Formula, System, Functional, Remark, Result
reaction Rh(EtCp)(cod)* → Rh(cyclo[C(CHCH3)CHCHCHCH])(cod)* + H* on Rh(111) precovered with 5.7 CO per nm², "1.57 nm² cell, cod: 1,5-cyclooctadiene", harmonic transition-state theory on rev-vdW-DF2, "this method missed its lab check on clean surfaces' barriers; may be too fast, as any rise to the separated fragments isn't counted", log10 of the forward rate coefficient in s⁻¹ at 200 °C 10.2; log10 of the forward rate coefficient in s⁻¹ at 300 °C 10.7; log10 of the forward rate coefficient in s⁻¹ at 400 °C 11.0
reaction SiH(CH3)3* → SiH(CH3)2* + CH3* on Ir(111) precovered with 1.9 hfac per nm², "1.61 nm² cell, hfac: hexafluoroacetylacetonate", harmonic transition-state theory on r²SCAN+rVV10//rev-vdW-DF2, "the same calculation in rev-vdW-DF2 missed its lab check on clean surfaces' barriers; the barrier may be too high, as the path starts above the reactants' lowest state; may be too fast, as any rise to the separated fragments isn't counted; further bonds break past the saddle", "log10 of the forward rate coefficient in s⁻¹ at 200 °C -9.9; log10 of the forward rate coefficient in s⁻¹ at 300 °C -5.7; log10 of the forward rate coefficient in s⁻¹ at 400 °C -2.7; log₁₀ of the reaction probability per gas-surface collision at 300 °C, without blocking by the layer -13.4"